* F-terminated amorphous HfO2 (6.7 F nm⁻²), surface Hf atom (bonded to 3 O and 4 F, and to N of the adsorbate; 2.6 Å below the adsorbate-free surface's top heavy atom) beside intact adsorbed SiMe2(NMe2)2, adsorbate coverage of 0.84 per nm²: r2SCAN on r2SCAN+rVV10 geometries (remark: one small patch, and a learned potential made the glass; the surface is metastable, as it has a lower form) ground-state q_Bader(Hf) 2.70 e, QTAIM charge of Hf in the presence of the core hole, including the hole's charge 2.85 e